Calculated properties

the aqueous oxidation of the Si-P bond of SiH2(OH)-PH2 (a cluster model of phosphorus-doped silicon) by peracetic acid (3 further explicit waters, etchant at 1 mol/L, a second alternative to the lowest path found, multistep oxidation) was studied in ωB97M-V/C-PCM//B3LYP-D4 (remark: this method missed its lab check), where its ΔG‡ at 25 °C (maximum rise in G from the reactants or any prior minimum) equals 105.6 kJ mol⁻¹.

Within PBE0-D3(BJ)/SMD//B3LYP-D4, cleavage of the Si–O bond in Si(OH)F2-OH by HF in combination with HCl, in aqueous solution (3 further explicit waters, etchant at 1 mol/L, its parts already together, associative path) (remark: this method missed its lab check) is found to have a ΔG‡ at 25 °C (maximum rise in G from the reactants or any prior minimum) of 42.8 kJ mol⁻¹ and a log10 of the Eyring rate constant per bond (s⁻¹) at 25 °C and 1 M preassociated etchant of 5.3.

HF2⁻-induced splitting of Sc(OH)F(H2O)-NHSc(OH)2(H2O) (ScN model cluster) at its Sc–N bond under aqueous conditions (3 further explicit waters, etchant at 1 mol/L, a path on which the metal first binds the new group) was studied in r²SCAN-D4/SMD//B3LYP-D4 (remark: this method missed its lab check; the metal has fewer neighbors than in many solids, so may react far more easily than its film; the metal may hold too few waters; ωB97M-V's barriers on metals are below measured ones; forms with a further bridge, which can be much lower, were left out), where its ΔG‡ at 25 °C (maximum rise in G from the reactants or any prior minimum) equals 38.6 kJ mol⁻¹ and its log₁₀(k_TST/s⁻¹) per bond (25 °C, [etchant] = 1 M) equals 6.0.

Si-N bond breaking by H2O (HF-assisted, aqueous, Si3N4 cluster model Si(NH2)3-NH2) (3 further explicit waters, etchant at 1 mol/L, associative path) was studied in ωB97M-V/C-PCM//B3LYP-D4 (remark: this method missed its lab check; another of the molecules may react from a side branch more easily; ωB97M-V's Si-N barriers are far below those from measured etch rates), where its ΔG‡ at 25 °C (maximum rise in G from the reactants or any prior minimum) equals 34.8 kJ mol⁻¹ and its log₁₀(k_TST/s⁻¹) per bond (25 °C, [etchant] = 1 M) equals 6.7.

Within PBE0-D3(BJ)/SMD//B3LYP-D4, oxidation in aqueous solution of the Si-Si bond in SiF2-Si on an edge of a ten-silicon-atom cage capped with H, mimicking a (100) face, by H2O2 together with NH3 (3 further explicit waters, etchant at 1 mol/L, its parts already together, multistep oxidation) (remark: this method missed its lab check) is found to have a ΔG‡ at 25 °C (maximum rise in G from the reactants or any prior minimum) of 40.3 kJ mol⁻¹ and a log10 of the Eyring rate constant per bond (s⁻¹) at 25 °C and 1 M preassociated etchant of 5.7.

the reaction in water in which HF, acting with HCl, cleaves the Si–N bond of a Si(CH3)(OH)2-NHSiH3 cluster used to model SiCN (3 further explicit waters, etchant at 1 mol/L, its parts already together, associative path) was studied in LC-ωPBE-D3(BJ)/SMD//B3LYP-D4 (remark: this method missed its lab check; ωB97M-V's Si-N barriers are far below those from measured etch rates), where its ΔG‡ at 25 °C (maximum rise in G from the reactants or any prior minimum) equals 27.8 kJ mol⁻¹ and its log10 of the Eyring rate constant per bond (s⁻¹) at 25 °C and 1 M preassociated etchant equals 7.9.

Within PBE0-D3(BJ)/SMD//B3LYP-D4, the aqueous cleavage of the Si-N bond of Si(NH2)3-NH2 (a cluster model of silicon nitride) by HF2⁻ (no further explicit waters, etchant at 1 mol/L, an alternative to the lowest path found, associative path) (remark: this method missed its lab check; with so few waters the barrier may be far off; ωB97M-V's Si-N barriers are far below those from measured etch rates) is found to have a ΔG‡ at 25 °C (maximum rise in G from the reactants or any prior minimum) of 73.8 kJ mol⁻¹.

Si–O bond cleavage in SiF3-OSn(OH)3 (tin silicate cluster model) by H3PO4 in aqueous solution (3 further explicit waters, etchant at 1 mol/L, associative path) was studied in ωB97M-V/SMD//B3LYP-D4 (remark: this method missed its lab check; the metal has fewer neighbors than in many solids, so may react far more easily than its film; the metal may hold too few waters; forms with a further bridge, which can be much lower, were left out), where its ΔG‡ at 25 °C (maximum rise in G from the reactants or any prior minimum) equals 35.1 kJ mol⁻¹ and its log₁₀(k_TST/s⁻¹) per bond (25 °C, [etchant] = 1 M) equals 6.6.

the aqueous oxidation of the Ge-Ge bond of Ge(GeH3)(SiH3)(OH)-GeH3 (a cluster model of SiGe) by H2O2 (3 further explicit waters, etchant at 1 mol/L, an alternative to the lowest path found, multistep oxidation) was studied in ωB97M-V/SMD//B3LYP-D4 (remark: this method missed its lab check; ωB97M-V's barriers for Ge and SiGe are far above those from measured etch rates), where its ΔG‡ at 25 °C (maximum rise in G from the reactants or any prior minimum) equals 152.4 kJ mol⁻¹.

Within ωB97M-V/C-PCM//B3LYP-D4, the attack of two HF molecules in water that cleaves the Si–N bond of Si(CH3)3-NHSiH3 (a molecular model of SiCN) (3 further explicit waters, etchant at 1 mol/L, its parts already together, associative path) (remark: this method missed its lab check; ωB97M-V's Si-N barriers are far below those from measured etch rates) is found to have a ΔG‡ at 25 °C (maximum rise in G from the reactants or any prior minimum) of 38.8 kJ mol⁻¹ and a log10 of the Eyring rate constant per bond (s⁻¹) at 25 °C and 1 M preassociated etchant of 6.0.

the aqueous oxidation of the Si-Sn bond of SiH3-SnH3 (a cluster model of SiGeSn) by H2O2 (3 further explicit waters, etchant at 1 mol/L, a second alternative to the lowest path found, multistep oxidation) was studied in ωB97M-V/SMD//B3LYP-D4 (remark: this method missed its lab check), where its ΔG‡ at 25 °C (maximum rise in G from the reactants or any prior minimum) equals 124.7 kJ mol⁻¹.

Within ωB97M-V/C-PCM//B3LYP-D4, H3O⁺-assisted hydrolysis of the Ti–N bond of TiF3-NH2 (a model cluster for the oxidized titanium nitride surface) in water (3 further explicit waters, etchant at 1 mol/L, hydrolysis) (remark: this method missed its lab check; the metal has fewer neighbors than in many solids, so may react far more easily than its film; the metal may hold too few waters; ωB97M-V's barriers on metals are below measured ones) is found to have a ΔG‡ at 25 °C (maximum rise in G from the reactants or any prior minimum) of 67.2 kJ mol⁻¹ and a log₁₀(k_TST/s⁻¹) per bond (25 °C, [etchant] = 1 M) of 1.0.

the splitting in aqueous solution, by the F⁻ anion with the NH4⁺ cation, of the Si–N bond in the Si(NH2)F2-NHSiH3 cluster used to model silicon nitride (3 further explicit waters, etchant at 1 mol/L, its parts already together, an alternative to the lowest path found, associative path) was studied in LC-ωPBE-D3(BJ)/SMD//B3LYP-D4 (remark: this method missed its lab check; the vibrations don't confirm a saddle; ωB97M-V's Si-N barriers are far below those from measured etch rates), where its ΔG‡ at 25 °C (maximum rise in G from the reactants or any prior minimum) equals 33.3 kJ mol⁻¹.

Within r²SCAN-D4/SMD//B3LYP-D4, the breaking of the Si-N bond in a cluster model of SiCN, SiF3-NHCH3, on reaction with F⁻ in the aqueous phase (3 further explicit waters, etchant at 1 mol/L, an alternative to the lowest path found, associative path) (remark: this method missed its lab check; ωB97M-V's Si-N barriers are far below those from measured etch rates) is found to have a ΔG‡ at 25 °C (maximum rise in G from the reactants or any prior minimum) of 44.6 kJ mol⁻¹.

Within PBE0-D3(BJ)/SMD//B3LYP-D4, cleavage of the Si-C bond in Si(OH)3-CF3 by aqueous HF, a cluster model for as-deposited and plasma-treated low-k dielectrics (3 further explicit waters, etchant at 1 mol/L, associative path) (remark: this method missed its lab check) is found to have a ΔG‡ at 25 °C (maximum rise in G from the reactants or any prior minimum) of 84.6 kJ mol⁻¹ and a log₁₀(k_TST/s⁻¹) per bond (25 °C, [etchant] = 1 M) of -2.0.

Within ωB97M-V/C-PCM//B3LYP-D4, TaO(OH)2–OTaO(OH)2 + H2O (aqueous Ta–O cleavage, Ta2O5 cluster model) (3 further explicit waters, in pure water, hydrolysis) (remark: this method missed its lab check; the metal has fewer neighbors than in many solids, so may react far more easily than its film; the metal may hold too few waters; ωB97M-V's barriers on metals are below measured ones; forms with a further bridge, which can be much lower, were left out) is found to have a ΔG‡ at 25 °C (maximum rise in G from the reactants or any prior minimum) of 68.7 kJ mol⁻¹ and a log10 of the per-bond transition state theory rate in s⁻¹ at 25 °C in pure H2O of 0.8.

Within LC-ωPBE-D3(BJ)/SMD//B3LYP-D4, the aqueous cleavage of the Ti-N bond of Ti(OH)3-NHTi(OH)3 (a cluster model of the oxidised surface of a nitride of Ti) by NH2OH (by its O) (3 further explicit waters, etchant at 1 mol/L, a path on which the metal first binds the new group) (remark: this method missed its lab check; rough, as its top isn't a saddle; the metal has fewer neighbors than in many solids, so may react far more easily than its film; the metal may hold too few waters; ωB97M-V's barriers on metals are below measured ones; forms with a further bridge, which can be much lower, were left out) is found to have a ΔG‡ at 25 °C (maximum rise in G from the reactants or any prior minimum) of 22.0 kJ mol⁻¹ and a log₁₀(k_TST/s⁻¹) per bond (25 °C, [etchant] = 1 M) of 8.9.

Within PBE0-D3(BJ)/SMD//B3LYP-D4, the aqueous cleavage of the Si-C bond of SiF3-CH2OH (a cluster model of a low-k film, as made or after a plasma) by F⁻ (3 further explicit waters, etchant at 1 mol/L, associative path) (remark: this method missed its lab check) is found to have a ΔG‡ at 25 °C (maximum rise in G from the reactants or any prior minimum) of 120.5 kJ mol⁻¹ and a log₁₀(k_TST/s⁻¹) per bond (25 °C, [etchant] = 1 M) of -8.3.

Within ωB97M-V/SMD//B3LYP-D4, the aqueous cleavage of the Sc-N bond of Sc(OH)2(H2O)-NHSc(OH)2(H2O) (a cluster model of ScN) by HF2⁻ (3 further explicit waters, etchant at 1 mol/L, a path on which the metal first binds the new group) (remark: this method missed its lab check; the metal has fewer neighbors than in many solids, so may react far more easily than its film; the metal may hold too few waters; ωB97M-V's barriers on metals are below measured ones; forms with a further bridge, which can be much lower, were left out) is found to have a ΔG‡ at 25 °C (maximum rise in G from the reactants or any prior minimum) of 46.9 kJ mol⁻¹ and a log₁₀(k_TST/s⁻¹) per bond (25 °C, [etchant] = 1 M) of 4.6.

Within ωB97M-V/C-PCM//B3LYP-D4, the H3PO4-mediated Ti–N bond cleavage in water of Ti(NH2)3–NHTi(NH2)3, a cluster representing a nitrogen-rich titanium nitride (3 further explicit waters, etchant at 1 mol/L, an alternative to the lowest path found, a path on which the metal first binds the new group) (remark: this method missed its lab check; the metal has fewer neighbors than in many solids, so may react far more easily than its film; the metal may hold too few waters; ωB97M-V's barriers on metals are below measured ones; forms with a further bridge, which can be much lower, were left out) is found to have a ΔG‡ at 25 °C (maximum rise in G from the reactants or any prior minimum) of 57.5 kJ mol⁻¹.

the aqueous oxidation of the Si-Si bond of SiF3-Si(GeH3)3 (a cluster model of SiGe) by peracetic acid (3 further explicit waters, etchant at 1 mol/L, an alternative to the lowest path found, multistep oxidation) was studied in ωB97M-V/SMD//B3LYP-D4 (remark: this method missed its lab check), where its ΔG‡ at 25 °C (maximum rise in G from the reactants or any prior minimum) equals 49.9 kJ mol⁻¹.

the aqueous cleavage of the Si-O bond of Si(OH)3-OSi(OH)2F (a cluster model of SiO2) by OH⁻ (3 further explicit waters, etchant at 1 mol/L, an alternative to the lowest path found, associative path) was studied in PBE0-D3(BJ)/SMD//B3LYP-D4 (remark: this method missed its lab check), where its ΔG‡ at 25 °C (maximum rise in G from the reactants or any prior minimum) equals 68.4 kJ mol⁻¹.

the aqueous cleavage of the B-N bond of B(NH2)2-NHB(NH2)2 (a cluster model of boron nitride) by OH⁻ (3 further explicit waters, etchant at 1 mol/L, associative path) was studied in LC-ωPBE-D3(BJ)/SMD//B3LYP-D4 (remark: this method missed its lab check), where its ΔG‡ at 25 °C (maximum rise in G from the reactants or any prior minimum) equals 104.3 kJ mol⁻¹ and its log₁₀(k_TST/s⁻¹) per bond (25 °C, [etchant] = 1 M) equals -5.5.

the aqueous cleavage of the Zr-O bond of Zr(OH)3-OZr(OH)3 (a cluster model of ZrO2) by HF (6 further explicit waters, etchant at 1 mol/L, a path on which the metal first binds the new group) was studied in r²SCAN-D4/SMD//B3LYP-D4 (remark: this method missed its lab check; the vibrations don't confirm a saddle; the metal has fewer neighbors than in many solids, so may react far more easily than its film; the metal may hold too few waters; ωB97M-V's barriers on metals are below measured ones; forms with a further bridge, which can be much lower, were left out), where its ΔG‡ at 25 °C (maximum rise in G from the reactants or any prior minimum) equals 40.5 kJ mol⁻¹ and its log₁₀(k_TST/s⁻¹) per bond (25 °C, [etchant] = 1 M) equals 5.7.